Simulation summary

Compound & Space group & Theory & Effective density of valence states at 300 K [per cm³] & Distance to the next valence band of its spin [eV] & Distance to the valence top of the other spin [eV] \\
\hline
Ba3ZnIrO6 & No. 15 & r2SCAN & 7.7e+19 & 0.28 & 0.18 \\
Rb2CuCoCl6 & No. 12 & r2SCAN+U & 3.7e+19 & 0.45 & 0.38 \\
Ac2Pu2O7 & No. 227 & r2SCAN & 7.4e+20 & 0.00 & 0.33 \\
KTiSnCl6 & C2/c & r2SCAN+U+rVV10 & 4e+20 & 0.00 & 0.76 \\
Li4PbCu3F12 & No. 204 & r2SCAN & 6.3e+19 & 0.13 & 0.41 \\
Cs3RuCl6 & No. 12 & r2SCAN+rVV10 & 6.3e+20 & 0.00 & 0.36 \\
RbNa2NpI6 & R3 & r2SCAN+rVV10 & 3.3e+20 & 0.07 & 1.18 \\
Rb3La3US8 & No. 166 & r2SCAN+rVV10 & 8.4e+19 & 0.30 & 1.70 \\
ZnVO3 & No. 63 & r2SCAN+U & 1.2e+21 & 0.00 & 1.09 \\
Sr2PuHfO6 & No. 12 & r2SCAN & 6.6e+20 & 0.04 & 1.86 \\
NiMn2Fe3(PO4)6 & No. 1 & r2SCAN+U & 2.3e+20 & 0.06 & 0.18 \\
YSe3O9 & Cc & r2SCAN & 5.2e+20 & 0.00 & 0.21 \\
WP2O7 & No. 4 & r2SCAN+U & 4.9e+20 & 0.00 & 2.11 \\
K6VBr8 & Fm-3m & r2SCAN+U+rVV10 & 1.7e+21 & 0.00 & 1.74 \\
Li2RuTeO6 & No. 34 & r2SCAN & 1.5e+20 & 0.18 & 0.55 \\
Ca3Mo2Si4O14 & No. 15 & r2SCAN+U & 5.6e+20 & 0.05 & 0.40 \\
PuBr2F & No. 194 & r2SCAN+rVV10 & 1.5e+21 & 0.00 & 1.71 \\
Ba2ThPuS6 & No. 14 & r2SCAN+rVV10 & 5.6e+19 & 0.00 & 0.38 \\
CeMnPuO6 & No. 102 & r2SCAN+U & 3.6e+19 & 0.29 & 1.47 \\
CsZnMoF6 & Imma & r2SCAN+U & 2.9e+20 & 0.01 & 1.32 \\
In3CrF6 & No. 148 & r2SCAN+U & 8.6e+19 & 0.00 & 0.01 \\
NiPtF6 & No. 163 & r2SCAN+U & 4.2e+20 & 0.00 & 0.09 \\
K3EuSb2O6 & No. 164 & r2SCAN & 3.7e+20 & 0.00 & 0.17 \\
Rb3(SeO4)2 & No. 5 & r2SCAN & 5.7e+20 & 0.01 & 0.09 \\
quadruple perovskite SrCu3Sn4O12 & - & r2SCAN & 5.2e+20 & 0.00 & 0.46 \\
Li3Np2PuSe6 & C2/m & r2SCAN & 6.5e+19 & 0.06 & 1.52 \\
K2NaVOF5 & No. 107 & r2SCAN+U & 9.5e+20 & 2.24 & 2.41 \\
NiMn2O6 & No. 162 & r2SCAN+U+rVV10 & 6.7e+20 & 0.01 & 0.20 \\
La6FeSn2S14 & No. 143 & r2SCAN & 2.2e+20 & 0.99 & 0.71 \\
Ba2CaCuMn2F14 & No. 15 & r2SCAN+U & 9.6e+20 & 0.00 & 0.79 \\
pseudo-hollandite RbCr5Se8 & - & r2SCAN & 7.1e+19 & 0.05 & 0.29 \\
PbIn2CrF8 & No. 2 & r2SCAN+U & 1.4e+21 & 0.43 & 0.87 \\